First-principles data

At the PBEsol on r²SCAN+rVV10 geometries level, a missing O atom at the (010) 180° domain wall of ferroelectric orthorhombic Hf0.5Zr0.5O2 (space group Pca2₁) (with the tetragonal pattern reversed and the polar layers in register, which is locally Pbca, cations ordered in planes that alternate along c, at +1% biaxial strain across the polar axis, charge 0, defect at (0.25, 0.25, 0.25) of the non-polar parent's cell, 4-fold O site, one defect per 53 Å² of wall, wall moving with oxygen crossing the cation plane) (remark: not checked against measurements) shows a barrier for the wall to step through the defect (easier direction) of 0.789 eV, a barrier for the wall to step through the defect (harder direction) of 0.799 eV, a highest overall climb for the wall to pass the defect (easier direction) of 0.799 eV, a highest overall climb for the wall to pass the defect (harder direction) of 0.801 eV and a barrier for the same area of wall without the defect of 0.762 eV.

At the r²SCAN level, an N vacancy near the interface of Si3N4 on Si(001) (2.1 Å into the amorphous Si3N4 from interface 1, at a site bonded to 3 Si, Fermi level at the VBM of Si, against N2 molecules) (remark: one site in one model; not checked against measurements) shows a formation energy (charge +1) of 3.59 eV, a formation energy (charge 0) of 3.90 eV and a formation energy (charge -1) of 4.89 eV.

According to ωB97M-V/SMD//B3LYP-D4 with no outer waters, [Ba(C5H7O2)(H2O)7]+ (solvent: water) (distorted tricapped trigonal prismatic, singlet, ligand bound by 2 carbonyl O; ligand, in any protonation state: acetylacetonate) has a HOMO energy of -8.547 eV, a LUMO energy (may be a diffuse state) of 0.302 eV, a continuum solvation energy of -293.4 kJ/mol and a dipole moment (about the center of mass) of 7.62 D.

According to r²SCAN, an O atom (of a hydroxyl; neighbours Zn at 2.16 Å (which has 4 O), In at 2.31 Å (6 O), In at 2.34 Å (6 O); H at 0.980 Å; 0.98 Å from the defect) at interstitial H (charge -1; as a hydroxyl; nearest metals Zn at 2.5 Å, In at 2.6 Å, In at 2.6 Å, In at 3.0 Å and In at 3.3 Å) in In-Ga-Zn oxide (amorphous, 10:1:1 metal atomic ratio) (remark: not checked against measurements; a learned potential made the glass; it may ionize in a larger cell; metals trap two of the electrons, and in HSE06 such forms are almost never as stable as charge +1; without the cell's charged background, about 0.2 eV higher per unit of positive charge; with the core hole its sign may differ) has an initial-state O 1s binding-energy shift (relative to its element's mean in the defect-free film) of 0.59 eV and an initial-state O 1s binding-energy shift (relative to the same atom without the defect) of 1.09 eV.

According to r²SCAN, MnP-structured RhSi(010) dosed with 15.6 O atoms per nm² at random positions and annealed (mean value from 2 model surfaces, 142 Å² per periodic surface cell) (remark: not checked against measurements) has a fraction of reflected electrons that keep their in-plane wavevector of 0.64 and a fraction of electrons reflected into another band of 0.57.

According to HSE06 ΔSCF on r²SCAN+rVV10 geometries, an O atom (in C2H3O2; bonded to C, and to 2 Y of the surface) of reacted acetic acid (split into C2H3O2 (on Y) and H (on O)) on bare bixbyite Y2O3(111) (coverage 0.52 per nm²) (remark: its lab check passed, but had no case like this; other products may be lower) has a core-level O 1s binding energy (from the vacuum level of the adsorbate-free surface, calibrated to one measured line) of 536.76 eV and a core-level O 1s binding-energy shift (relative to the substrate's own line) of 3.01 eV.

According to PBEsol, rock-salt SnAs in Fm-3m (r2SCAN structure) has a mean Fermi velocity of 14.8 ×10⁵ m/s.

At the a collision-limit estimate on ωB97M(2)//PBE0-D3(BJ) level, the gas-phase reaction BH2F → BHF + H (remark: not checked against measurements) shows a log10 of an upper bound on the high-pressure rate constant in s⁻¹ (200 °C) of -31.5, a log10 of an upper bound on the high-pressure rate constant in s⁻¹ (300 °C) of -23.0 and a log10 of an upper bound on the high-pressure rate constant in s⁻¹ (400 °C) of -17.0.

According to ωB97X-D3(BJ), gaseous YF2⁺ (singlet, cation of: yttrium difluoride) has a zero-point energy of 0.093 eV.

At the rev-vdW-DF2 level, the WO2(CH3)Cl + H → WO2Cl + CH4 reaction with all species adsorbed on W(110) (remark: the saddle is only one stage's, and another may be higher; DFT didn't follow the whole path) shows a W-C distance in the transition state (breaking bond) of 2.29 Å, a C-H distance in the transition state (forming bond) of 1.47 Å, a magnitude of the transition state's imaginary frequency (rigid slab) of 973 cm-1, a net Bader charge on the adsorbate in the transition state of -1.87 e and a zero-point correction to the forward barrier of -0.01 eV.

According to RPBE//rev-vdW-DF2, HCN adsorbed on Rh(111) with a precoverage of 2.0 CN nm⁻² (surface cell area 1.01 nm²) (remark: the same calculation in rev-vdW-DF2 missed its lab check on clean surfaces) has an adsorption energy (negative if bound) of -0.72 eV and a change in adsorption energy from the clean surface (positive if weaker) of 0.06 eV.

According to rev-vdW-DF2, dissociation of adsorbed CH3NHCH2 into adsorbed CH3NHCH and an adsorbed H atom on Ni-terminated δ-Ni2Si(100) (axes b < a < c) has a C-H distance in the transition state (breaking bond) of 1.74 Å, a magnitude of the transition state's imaginary frequency (rigid slab) of 588 cm-1, a net Bader charge on the adsorbate in the transition state of -0.10 e and a zero-point correction to the forward barrier of -0.15 eV.

According to RPBE//rev-vdW-DF2, the reaction TiBr4* + Si* → TiBr3* + SiBr* on Si-terminated C54-TiSi2(111) precovered with 8.8 Si per nm² (surface cell area 1.36 nm²) has an activation barrier from the separately adsorbed reactants of 1.06 eV and an energy of the transition state less that on the clean surface, both relative to the gas of 1.06 eV.

At the harmonic transition-state theory on r²SCAN+rVV10//rev-vdW-DF2 level, *CH2NH → *CH2N + *H over Ru(10-15) (remark: the same calculation in rev-vdW-DF2 missed its lab check on barriers) shows a log10 of the forward rate constant in s⁻¹ (200 °C) of 3.0, a log10 of the forward rate constant in s⁻¹ (300 °C) of 4.9, a log10 of the forward rate constant in s⁻¹ (400 °C) of 6.2, a log10 of the backward rate constant in s⁻¹ (300 °C, per site at unit coverages) of -0.1 and a log10 of the reaction probability per collision from the gas (300 °C) of 0.0.

According to transition-state theory on rev-vdW-DF2//r²SCAN+rVV10, (dimethylamino)trimethylsilane adsorbed on bare Mo(110) (1.12 nm² cell) (remark: this method missed its lab check on desorption) has a Arrhenius activation energy of molecular desorption (250 °C) of 1.06 eV, a log10 of the rate constant of molecular desorption in s⁻¹ (150 °C) of 5.9, a log10 of the rate constant of molecular desorption in s⁻¹ (250 °C) of 8.4, a log10 of the rate constant of molecular desorption in s⁻¹ (350 °C) of 10.0 and a log10 of the rate constant of molecular desorption in s⁻¹ (450 °C) of 11.1.

According to ωB97M-V/C-PCM//B3LYP-D4, the aqueous cleavage of the Ge-Ge bond of Ge(OGeH3)3-GeH3 (a cluster model of germanium under its native oxide) by OH⁻ (3 further explicit waters, etchant at 1 mol/L, associative path) (remark: this method missed its lab check; ωB97M-V's barriers for Ge and SiGe are far above those from measured etch rates) has a Gibbs energy barrier at 25 °C (largest rise from the reactants or any minimum reached first) of 68.3 kJ/mol and a log10 of the Eyring rate per bond in s⁻¹ (25 °C, 1 mol/L of etchant) of 0.8.